r2SCAN+rVV10 predicts that 2H-niobium disulfide (+2.4% biaxial strain in the (0001) plane, other dimensions held) has a N(E) within ~0.2 eV of EF of 1.000 states/eV per atom, a strain-induced change in total energy of 17.25 meV/atom and an avg. in-plane stress (+ = tension) of 5.534 GPa. PBEsol+U predicts that Ir4 Sc1 Sr1 (space group F-43m, #216) has a N(E) within ~0.2 eV of EF of 0.914 states/eV per atom. HISS predicts that Mo5 Nb3 (space group P-4m2, #115) has a N(E) within ~0.2 eV of EF of 0.423 states/eV per atom. HISS gives VRu5 (space group Cmmm) a N(E) within ~0.2 eV of EF of 0.711 states/eV per atom. r2SCAN+SOC predicts that Al4 Ga2 La1 Pd1 (space group P4/mmm, #123) has a N(E) within ~0.2 eV of EF of 0.211 states/eV per atom. LDA predicts that Au1 Zn1 Zr1 (space group I4mm, #107) has a N(E) within ~0.2 eV of EF of 0.817 states/eV per atom and an average electron speed at the Fermi level of 4.330 10⁵ m/s. rSCAN predicts that Co1 Cu1 Zn1 Zr1 (space group F-43m, #216) has a N(E) within ~0.2 eV of EF of 0.453 states/eV per atom, an average electron speed at the Fermi level of 3.857 10⁵ m/s, a spin polarisation of the electronic states near the Fermi level of 12.52 % and a largest on-site spin moment of 1.595 Bohr magnetons. r2SCAN+SOC gives Ca2 Cu3 Pt1 (space group R-3m, #166) a N(E) within ~0.2 eV of EF of 0.444 states/eV per atom. rev-vdW-DF2 gives Hf3 N2 S2 Sc1 (space group P3m1, #156) a N(E) within ~0.2 eV of EF of 0.358 states/eV per atom. HSE06 gives In2 Sb1 (space group P6_3/mmc, #194) (remark: doubtful) a N(E) within ~0.2 eV of EF of 0.339 states/eV per atom. r2SCAN gives Li1 Se2 Zr1 (space group P-3m1, #164) (-1.5% uniaxial strain along [0001]) a N(E) within ~0.2 eV of EF of 0.407 states/eV per atom, an average electron speed at the Fermi level of 5.159 10⁵ m/s, a strain-induced change in total energy of 1.267 meV/atom and an applied uniaxial stress (σ > 0 for tension) of -1.351 GPa. LDA+SOC gives Sn1 Zr2 (space group P6_3/mmc, #194) (remark: doubtful) a N(E) within ~0.2 eV of EF of 0.436 states/eV per atom. r2SCAN-L predicts that Nb2 Sb3 Si1 (space group P-4m2, #115) has a N(E) within ~0.2 eV of EF of 0.316 states/eV per atom. WC gives As2 Cu1 Pd1 Sr2 (space group P-6m2, #187) a N(E) within ~0.2 eV of EF of 0.287 states/eV per atom. rMS-RPBEl gives Al1 Au1 O1 Se1 (space group Cmme, #67) a N(E) within ~0.2 eV of EF of 0.140 states/eV per atom. BLYP gives TiPtAl5 (space group P4/mmm) a N(E) within ~0.2 eV of EF of 0.471 states/eV per atom.